| Compound | Space group | Method | Remark | Formation energy [eV atom⁻¹] |
|---|---|---|---|---|
| tetragonal Nb-Mn-Co-Pd compound Nb6Mn4CoPd | No. 139 | PBEsol | - | -0.1 |
| tetragonal Y-Zn compound Y5Zn | No. 123 | HSE06 | doubtful: it includes the strain energy of another functional's geometry | -0.1 |
| rhombohedral InSc3SeTe5 | No. 160 | rVV10 | - | -1.0 |
| tetragonal Ga4NP2Sb | No. 115 | SevenNet-l3i5 (machine-learned potential) | - | -0.1 |
| hexagonal Hf2SiO | No. 194 | r2SCAN | - | -1.4 |
| orthorhombic Ca-La-Au-Ni compound CaLaAuNi | No. 38 | PET-OMat-S (machine-learned potential) | - | -0.5 |
| orthorhombic Cu2CdHfS2Se2 | No. 42 | MS-PBEl | doubtful: it includes the strain energy of another functional's geometry | -0.6 |
| Sr3Ca3SnS8 | R-3m | r2SCAN+D3(BJ)-ATM | - | -2.1 |
| Ta5NbS6 | P-31m | HSE06 | - | -0.9 |
| orthorhombic Ba4Hf3TiO12 (barium hafnium titanium oxide) | No. 38 | MACE-MPA-0 (machine-learned potential) | - | -3.5 |
| rhombohedral Ba4SSe3 | No. 166 | r2SCAN | - | -2.4 |
| monoclinic Rb3TaTeSePo2 | No. 8 | PBEsol | - | -0.7 |